Computed values

formula	symmetry	case	method	remark	effective mass of electrons [m_0]
MgSnO₂	Amm2	-	DFT-LDA	-	0.23
GeSi7	Amm2	+1% biaxial strain in the (100) plane	DFT-LDA	-	0.32
CSiO₄	P3̄m1	-	DFT (PBE)	doubtful	0.42
Hf2TiSiO8	I-4m2	+2.4% shear strain between [110] and [001]	LAK	-	1.81
ordered GeS₀.₅Te₀.₅	Cm	biaxially strained by -2% in the (001) plane	GLLB-SC	-	0.28
SnTi₂O₆	C222	-	DFT (r2SCAN)	-	1.56
ordered W₀.₂₅Mo₀.₇₅Te₂	Pmm2	biaxially strained by -0.8% in the (010) plane	r²SCAN+rVV10	doubtful	0.46
ordered AlP₀.₅As₀.₅	R3m	+3% strain along [0001], no Poisson relaxation	PBE+D3(BJ)	-	0.33
Sn₂GeSiO₈	I4̄	biaxially strained by +0.75% in the (100) plane	PBEsol+D3	-	0.19
HfSiC₂	P3m1	-	DFT (PBEsol)	-	0.33
Na₂TaNbO₆	P4/m	-	DFT (r2SCAN)	-	0.45
Bi₂As₄SeTe₈	Cm	using the Bi₂Sb₄SeTe₈ cell parameters	DFT-LDA	doubtful: the gap is so narrow that the bands may be inverted	0.12
BIT	C2/m	biaxially strained by +0.8% in the (001) plane	DFT (PBE)	-	0.65
CuBiCl₄	C2/m	-	DFT-LDA	-	0.60
SnGe₂N₄	Pm	-	DFT (PBE)	-	0.18
PbZnS₂	R3m	-	DFT (PBE)	-	0.52
InGaAl₂O₆	R3	biaxially strained by -1.5% in the (0001) plane	DFT (PBEsol)	-	0.31
ordered SnS₁.₅Se₀.₅	Imm2	-1.2% axial strain in the [100] direction	DFT (PBEsol)	-	0.36
KLaHf2O6	Fm-3m	-	DFT (r2SCAN)	-	3.66
Sr₂HfTiO₆	I4/m	(001) in-plane biaxial strain of +3.6%, no out-of-plane cell relaxation	DFT (PBE)	-	0.79
LiBiBr₄	C2/m	-	r²SCAN+D3(BJ)	-	0.58
GeSi₂	Cm	+1.6% strain along [010], no Poisson relaxation	GFN1-xTB (tight binding)	doubtful	0.35
BiSbS₃	C2	(001) in-plane biaxial strain of +3%, no out-of-plane cell relaxation	optB88-vdW	-	0.37
ZnZrI₆	R3	shear strain of +1.5% between the [112̄0] and [11̄00] directions	PBE+D3(BJ)	-	0.63